First-principles data

At the r2SCAN+rVV10 level, C21H14O2S (P21) shows an average Bader volume per C atom of 10.5 Å^3, an average Bader volume per H atom of 6.5 Å^3, an average Bader volume per O atom of 17.9 Å^3 and an average Bader volume per S atom of 24.6 Å^3.
According to hybrid DFT (HSE06), rubidium potassium zinc antimonide (RbK3ZnSb2) (P63/mmc) has a calculated electronic band gap of 1.59 eV.
According to r2SCAN+U, Li4MnVW2O12 (P1) has a calculated band gap with SOC of 1.03 eV.
At the hybrid DFT (HSE06) level, SrEuVO2Br2 (I4mm) shows a calculated electronic band gap of 1.97 eV.
At the DFT (r2SCAN) level, Zr3Rh2PdZnAl2 (Amm2) shows a density of states at the Fermi level of 0.51 per eV per atom.
According to DFT (r2SCAN), gadolinium lutetium oxide (Gd7LuO12) (I212121) has an occupation n_4f per Lu atom of 14, a centre of gravity of the occupied Lu 4f states with respect to the top of the valence band of -1.56 eV, an occupation n_2p per O atom of 4.9 and a centre of gravity of the occupied O 2p states with respect to the top of the valence band of -1.63 eV.
At the r2SCAN+rVV10 shifted to the HSE06 gap level, Ba6Rh2AsBr3 (C2/m) shows a refractive index extrapolated to infinite wavelength of 2.89, a clamped-ion dielectric permittivity ε(∞) of 8.37, a 589 nm refractive index of 3.31, a long-wavelength birefringence of 0.168, a Δn(589 nm) of 0.206 and an absorption threshold for vertical transitions at α = 1 μm⁻¹ of 1.49 eV.
According to GW (G₀W₀@r2SCAN), CaFe2O4-type CaGa2O4 has a calculated direct gap Eg^dir of 5.84 eV, a renormalisation factor Z at the valence-band maximum of 0.79, a renormalisation factor Z at the conduction-band minimum of 0.84, a calculated band gap with SOC of 5.70 eV and a calculated smallest direct gap including spin–orbit coupling (SOC) of 5.84 eV.
According to DFT (r2SCAN), calcium zinc indium germanide (Ca2Zn4InGe3) (P-4m2) has an electric field gradient Vzz at Ca of 1.17 ×10²¹ V/m², a quadrupole asymmetry parameter for calcium of 0.43, a Ca quadrupolar coupling constant CQ (absolute value) of 1.16 MHz, a highest NQR transition frequency for Ca of 0.243 MHz, an electric field gradient Vzz at In of -14.9 ×10²¹ V/m² and a quadrupole asymmetry parameter for indium of 0.00.
According to DFT (r2SCAN), Na4CuTeO6 (C2/c) has a me* of 8.00 mₑ.
According to r2SCAN+rVV10, In2TeS5 (P1) has a Pugh's ratio B/G of 2.18, a longitudinal sound velocity vL of 3.05 km/s, a transverse sound velocity of 1.63 km/s, an average sound velocity of 1.82 km/s, a Debye temperature of 179 K and a κph,min of 0.38 W/(m K).
According to DFT (r2SCAN), the Zr-Be compound ZrBe5 (P6/mmm) has an elastic shear modulus of 113 GPa, an E of 263 GPa, a Poisson's ratio of 0.16, a ρ_calc of 3.63 g/cc, a bulk modulus under hydrostatic loading of 129 GPa and a universal anisotropy of 0.68. Experiment gives it a density of 3.598 g/cm³ (X-ray density).
According to DFT (r2SCAN), the Ni-Cu-Ga compound NiCuGa4 (I4/mcm) has an intraband plasma frequency of 6.52 eV, a root-mean-square Fermi velocity of 7.68 ×10⁵ m/s, an interconnect figure of merit ρλ of 9.34 ×10⁻¹⁶ Ω m², a min. plasma freq. of 6.51 eV, a largest principal plasma frequency of 6.52 eV and a resistivity × MFP along the best axis of 9.10 ×10⁻¹⁶ Ω m².
At the DFT (r2SCAN) level, rubidium sodium gallium hydride (RbNaGa2H8) (R-3) shows a distance to the convex hull of 5 meV per atom, a cohesive energy of the solid of 2.39 eV per atom and a ρ_calc of 2.33 g/cc.
At the r2SCAN+rVV10 level, thallium cerium selenide (Tl4CeSe4) (C2/m) shows an electron effective mass along [010] of 18 mₑ.
At the r2SCAN+U+rVV10 level, C12H24Ca2CoN6O24 (P-1) shows a μ0M of 0.054 T.
At the DFT (r2SCAN) level, beryllium gallium sulfide (BeGa2S4) (I-42m) shows an average Bader volume per Be atom of 2.0 Å^3, an average Bader volume per Ga atom of 12.3 Å^3 and an average Bader volume per S atom of 27.1 Å^3.
At the DFT (r2SCAN) level, the Y-Ni-In compound YNi4In (F-43m) shows a C11 of 209 GPa, a C12 of 117 GPa and a C44 of 68.2 GPa.
According to DFT (r2SCAN), Gd4N2Se3 (C2/m) has an occupation n_4p per Se atom of 4.7 and a centre of gravity of the occupied Se 4p states with respect to the top of the valence band of -2.12 eV.
At the r2SCAN+rVV10 shifted to the HSE06 gap level, indium thorium bromide (In2ThBr6) (C2/c) shows an absorption threshold for vertical transitions at α = 1 μm⁻¹ of 3.62 eV, a calculated offset of the absorption onset above the band gap of 0.12 eV, an absorption threshold for vertical transitions at α = 10 μm⁻¹ of 3.94 eV, an α_dir(589 nm) of 0.00 per μm and an ideal PCE at 0.5 μm absorber thickness (direct transitions only) of 0.8 %.
At the r2SCAN+U level, strontium cobalt oxide (SrCoO3) (R-3m) shows an imaginary part of the dielectric constant due to interband transitions at 0.5 eV of 4.6, an imaginary part of the dielectric constant due to interband transitions at 0.75 eV of 7.7, an imaginary part of the dielectric constant due to interband transitions at 1 eV of 14, an imaginary part of the dielectric constant due to interband transitions at 1.25 eV of 22, an imaginary part of the dielectric constant due to interband transitions at 1.5 eV of 15 and an imaginary part of the dielectric constant due to interband transitions at 2 eV of 8.8.
At the DFT (r2SCAN) level, the Fe-Pt-Ga compound Fe2Pt8Ga (C2/m) shows a calculated electronic band gap of 0.00 eV.
At the DFT (r2SCAN) level, Na4SnSi2Se6 (C2) shows an average Bader volume per Na atom of 9.9 Å^3, an average Bader volume per Sn atom of 25.1 Å^3, an average Bader volume per Si atom of 10.8 Å^3 and an average Bader volume per Se atom of 39.7 Å^3.
At the r2SCAN+rVV10 level, barium lead tin telluride (BaPbSn2Te4) (P2/m) shows an electric field gradient Vzz at Ba of -1.65 ×10²¹ V/m², a quadrupole asymmetry parameter for barium of 0.31, a Ba quadrupolar coupling constant CQ (absolute value) of 9.43 MHz, a highest NQR transition frequency for Ba of 4.79 MHz, an electric field gradient Vzz at Pb of -2.75 ×10²¹ V/m² and a quadrupole asymmetry parameter for lead of 0.84.
At the DFT (r2SCAN) level, LaZn2Sn2 (I4/mmm) shows a Zn quadrupolar coupling constant CQ (absolute value) of 4.68 MHz, a highest NQR transition frequency for Zn of 1.40 MHz, an electric field gradient Vzz at Sn of 13.2 ×10²¹ V/m² and a quadrupole asymmetry parameter for tin of 0.00.
At the DFT (r2SCAN) level, CaNi2Pt (R-3m) shows an occupation n_3d per Ni atom of 8.9, an occupied Ni 3d band center relative to the Fermi level of -1.66 eV, an occupation n_5d per Pt atom of 9.2 and an occupied Pt 5d band center relative to the Fermi level of -3.36 eV.
According to r2SCAN+rVV10, calcium gallium selenide (CaGa6Se10) (C2) has a distance to the convex hull of 8 meV per atom, a cohesive energy of the solid of 3.67 eV per atom and a ρ_calc of 4.77 g/cc.
According to DFT (r2SCAN), Y4FeGa6Ge6 (Im-3m) has an electric field gradient Vzz at Y of 3.19 ×10²¹ V/m², a quadrupole asymmetry parameter for yttrium of 0.00, an electric field gradient Vzz at Fe of 0.00 ×10²¹ V/m², an electric field gradient Vzz at Ga of 5.90 ×10²¹ V/m², a quadrupole asymmetry parameter for gallium of 0.00 and a Ga quadrupolar coupling constant CQ (absolute value) of 24.4 MHz.
At the hybrid DFT (HSE06) level, protactinium iron phosphide (PaFe4P12) (Im-3) shows a calculated electronic band gap of 1.11 eV.
At the DFT (r2SCAN) level, palladium tin selenide (PdSnSe) (Pca21) shows a real part of the dielectric constant at a wavelength of 633 nm of 15 and an imaginary permittivity ε″ at 633 nm of 32.
At the hybrid DFT (HSE06) level, Ba3CeNi2O8 (P-3m1) shows a calculated direct gap Eg^dir of 3.12 eV.
At the DFT (r2SCAN) level, V2NiAu (P4/mmm) shows a largest sphere-integrated spin magnetic moment of 1.33 μB, an avg. spin splitting (VBM − 1 eV to VBM) of 0.045 eV and a mean spin splitting ⟨ΔEs⟩ of the empty bands (lowest 1 eV) of 0.039 eV.